Simulation summary

elementary step HI_ad → H_ad + I_ad on the Ru(0001) surface in the presence of 2.9 coadsorbed PF3 per nm², in-plane cell area 1.02 nm²; RPBE//rev-vdW-DF2 (remark: the clean surface's value is doubtful; the saddle is mainly another motion than the bond's breaking); transition-state destabilization relative to the clean surface, both energies referenced to the gas (positive = less stable) 0.04 eV
formation of CH3CH(CH3)O* and H* from CH3CH(CH3)OH* on the Rh(111) slab with EtCp preadsorbed at a surface density of 1.9 nm⁻², in-plane cell area 1.57 nm²; RPBE//rev-vdW-DF2 (remark: it binds differently on the clean surface; the clean surface's cell may differ in width); transition-state destabilization relative to the clean surface, both energies referenced to the gas (positive = less stable) -0.14 eV